Computed values

GaAs(110)/YGa interface | r2SCAN with HSE06 band edges (remark: this method failed its lab check) | Ec − EF at the interface 0.22 eV | EF − Ev at the interface 1.01 eV
ZnTe(110)/Pt7Cu interface | r2SCAN with HSE06 band edges (remark: this method failed its lab check) | Ec − EF at the interface 0.95 eV | EF − Ev at the interface 1.01 eV
O-terminated diamond(111)/PtSn2 interface | r2SCAN with HSE06 band edges (remark: this method failed its lab check) | Ec − EF at the interface 4.12 eV | EF − Ev at the interface 1.18 eV
amorphous Al0.5Hf0.5O1.27N0.32 on InSb | dielectric-dependent PBE0 (remark: a learned potential made the glass; this method failed its lab check) | calculated Eg of the dielectric 5.511 eV
BeTe(001)/RuAl interface | r2SCAN with HSE06 band edges (remark: this method failed a lab check: a barrier's change between two contacts on one III–V crystal; this method failed a lab check: a barrier's change between two nitrides or other such compounds on Si or Ge) | Ec − EF at the interface 2.24 eV | EF − Ev at the interface 0.17 eV
MgRh on 6H-SiC(0001) | r2SCAN with HSE06 band edges (remark: this method failed its lab check) | Ec − EF at the interface 1.28 eV | EF − Ev at the interface 1.63 eV
rock-salt TbN(100) on tetragonal TeO2(100) | r2SCAN+rVV10 | work of separation (WoS) 0.96 J/m² | minimum interfacial distance 2.02 Å | interface dipole potential step ΔV -0.73 eV
film of Pt3Sn(111) on Mo-terminated SrMoO3(001) (cubic perovskite type) | r2SCAN+rVV10 | equilibrium interface separation deq 2.44 Å
film of Sn(100) on AlN(11−20) (wurtzite type) | r2SCAN+rVV10 with HSE06 band edges | Ec − EF at the interface 2.70 eV
I4/mcm Fe2B(101) on Pna21 MgSiN2(100) | r2SCAN+rVV10 with HSE06 band edges (remark: this method failed a lab check: a barrier's change between two metals on one substrate) | Ec − EF at the interface 2.98 eV | EF − Ev at the interface 2.61 eV
Er in place of Ni at the interface of NiSi(010) on Si(001), 1.69×10¹⁴ per cm² | r2SCAN (remark: another sort of site lies lower; a lone dopant may differ; an idealized interface; this method failed its lab check) | E_rel (Si site, NiSi interior, main interface site = 0) 0.51 eV
cubic La2O3(110)/cubic GaP(110) heterojunction | r2SCAN+rVV10 with HSE06 band edges | valence-band edge of La2O3 above that of GaP -2.54 eV | conduction-band edge of La2O3 above that of GaP 0.16 eV
film of Ni(111) on Sr2TiO4(001) (K2NiF4 type) | r2SCAN+rVV10 | equilibrium interface separation deq 2.40 Å
Sb in place of Si at the interface of CoSi2(110) on Si(110), 1.59×10¹⁴ per cm² | r2SCAN (remark: the contact is strongly strained; an idealized interface; this method failed its lab check) | E(impurity at interface) − E(impurity in bulk Si) -0.64 eV | impurity segregation energy (interface minus bulk CoSi2) -0.97 eV | ΔE for impurity transfer (bulk Si → bulk CoSi2) 0.33 eV
β-Ga2O3(-201)/K interface | r2SCAN | specific interface energy γi -0.41 J/m²
WC-type ZrTe(10-11) on cubic YPt3(111) | r2SCAN+rVV10 | work of separation (WoS) 3.35 J/m² | minimum interfacial distance 2.50 Å | contact potential difference Φ(ZrTe) − Φ(YPt3) -1.19 eV